Crystal; Space group; Theory; RPA-calculated energy liberated on incorporation of O₂ [eV per molecule]
monoclinic RhAs₂; P2₁/c, monoclinic; the RPA on a reaction (on r2SCAN's orbitals); 3.58